Computed values

TaWNb2Si4P4 [I4mm]
functional: DFT-HSE06
remark: doubtful: it includes the strain energy of another functional's geometry
formation energy: -0.63 eV per atom

SrLa5Ag6 [Cmmm]
functional: DFT-PBEsol
formation energy: -0.22 eV per atom

monoclinic Zn2Si2P3Sb [C2]
functional: r2SCAN+rVV10
formation energy: -0.25 eV per atom

Ba2As [I4/mmm]
functional: PET-OMAD-S (machine-learned potential)
formation energy: -0.84 eV per atom

tetragonal WV2Si2 [P4/mbm]
functional: r2SCAN+SOC
remark: doubtful: it includes the strain energy of another functional's geometry
formation energy: -0.40 eV per atom

monoclinic Ga2Nb3Ta3N2 [Cm]
functional: DFT (LDA)
remark: doubtful: it includes the strain energy of another functional's geometry
formation energy: -0.85 eV per atom

cubic Zn4RhY [F-43m]
functional: DFT-PBEsol
formation energy: -0.48 eV per atom

hexagonal BiBaLi [P63/mmc]
functional: DFT-r2SCAN
formation energy: -1.03 eV per atom